Within r2SCAN, TiAs₂ [I4/mcm] is found to have a magnetic moment of 0.00 μB per atom.